| Compound | Case | Functional | Remark | Result |
|---|---|---|---|---|
| polar orthorhombic (Pca21) ZrO2 with Ca on 3.12% of the cation sites and compensating vacancies on 1.56% of the O sites | (001) film at +3% biaxial strain, one quasi-random Zr31CaO63 cell, single domain, axis 1 the long one and 3 along the polarization as counted from fluorite | PBEsol | not checked against measurements | piezoelectric constant e33 -2.37 C/m²; piezoelectric constant e31 -3.66 C/m²; piezoelectric constant e32 -2.50 C/m²; piezoelectric constant e15 -0.72 C/m²; piezoelectric constant e24 0.43 C/m² |
| wurtzite Al0.75Sc0.25N with B on 8.33% of the cation sites | (0001) film at 0% biaxial strain, one quasi-random Al32Sc12B4N48 cell, single domain | r2SCAN | not checked against measurements | piezoelectric constant e33 2.15 C/m²; piezoelectric constant e31 -0.57 C/m²; piezoelectric constant e15 -0.25 C/m²; piezoelectric constant e31,f of a clamped film -1.63 C/m² |
| polar orthorhombic (Pca21) HfO2 with uncompensated vacancies on 6.25% of the O sites | stress-free, Hf32O60 cell, single domain, axis 1 the long one and 3 along the polarization as counted from fluorite | LDA | not checked against measurements | piezoelectric constant e33 -2.23 C/m²; piezoelectric constant e31 -1.13 C/m²; piezoelectric constant e32 -1.44 C/m²; piezoelectric constant e15 -0.06 C/m²; piezoelectric constant e24 0.77 C/m² |
| polar orthorhombic (Pca21) Hf0.5Zr0.5O2 with Y on 6.25% of the cation sites, Ti on 3.12% of the cation sites and compensating vacancies on 1.56% of the O sites | stress-free, one quasi-random Zr15Hf14Y2TiO63 cell, single domain, axis 1 the long one and 3 along the polarization as counted from fluorite | HSE06 | not checked against measurements | piezoelectric constant e33 -1.56 C/m²; piezoelectric constant e31 -2.65 C/m²; piezoelectric constant e32 -1.88 C/m²; piezoelectric constant e15 -0.33 C/m²; piezoelectric constant e24 0.57 C/m² |
| polar orthorhombic (Pca21) ZrO2 with Sr on 3.12% of the cation sites and compensating vacancies on 1.56% of the O sites | stress-free, one quasi-random Zr31SrO63 cell, single domain, axis 1 the long one and 3 along the polarization as counted from fluorite | r2SCAN+rVV10 | not checked against measurements | piezoelectric constant e33 -1.60 C/m²; piezoelectric constant e31 -1.49 C/m²; piezoelectric constant e32 -1.98 C/m²; piezoelectric constant e15 -0.25 C/m²; piezoelectric constant e24 0.65 C/m² |
| polar orthorhombic (Pca21) ZrO2 with Fe on 12.5% of the cation sites and compensating vacancies on 3.12% of the O sites | stress-free, one quasi-random Zr28Fe4O62 cell, single domain, axis 1 the long one and 3 along the polarization as counted from fluorite | r2SCAN | not checked against measurements; the polar phase is strongly distorted | piezoelectric constant e33 -1.37 C/m²; piezoelectric constant e31 -1.54 C/m²; piezoelectric constant e32 -1.87 C/m²; piezoelectric constant e15 -0.15 C/m²; piezoelectric constant e24 0.68 C/m² |
| Be-substituted wurtzite GaN, 6.25% on cation sites, with 2.08% of N sites vacant to compensate | stress-free, one quasi-random Ga45Be3N47 cell, single domain | LDA | not checked against measurements | piezoelectric constant e33 0.82 C/m²; piezoelectric constant e31 -0.43 C/m²; piezoelectric constant e15 -0.30 C/m²; piezoelectric constant e31,f of a clamped film -0.63 C/m² |
| (Na, Ga)-codoped w-ZnO with Na on 4.17% and Ga on 4.17% of cation sites | stress-free, one quasi-random Zn44Na2Ga2O48 cell, single domain | LDA | not checked against measurements | piezoelectric constant e33 1.29 C/m²; piezoelectric constant e31 -0.66 C/m²; piezoelectric constant e15 -0.51 C/m²; piezoelectric constant e31,f of a clamped film -1.33 C/m² |